Calculated properties

crystal, space group, theory, calculated VBM–CBM gap [eV]
Fe2Zn, P-3m1, r²SCAN, 0.00